Ti₂NbCo₈Al (Fmmm, #69), biaxial ε_∥ = +1%, (001) plane
functional: GGA-PBEsol
DOS within ~0.4 eV of E_F: 1.074 states/eV per atom
E(ε) − E(0): 2.402 meV per atom
⟨σ_∥⟩ (tension positive): 3.197 GPa

W₂Mo₄AlGa (P-1, #2), chemically ordered, P-1
functional: SevenNet-0 (machine-learned potential)
average volume per atom: 15 Å3/atom